With HSE06, we obtain for the Ti_Hf defect in o-HfO2 (space group #29) a d_min(Ti–O), q = -2 of 2.14 Å and a Δr(Ti) from the lattice site, q = -2 of 0.06 Å.

With LAK ΔSCF on r2SCAN geometries, we obtain for a metal with a share of the trapped electrons at interstitial H (charge -1; with two electrons trapped on metals) in a-InGaZnO4 (low density, 5.53 g/cc) (remark: not checked against measurements; a learned potential made the glass; some sites may ionize in a larger cell; most sites include a lasting rearrangement of the glass; most sites are probably less stable than at charge +1) an intersite spread in the chemical shift of the Ga 2p photoelectron binding energy (1σ, restricted to the 7 sites where that atom is Ga) of 0.40 eV.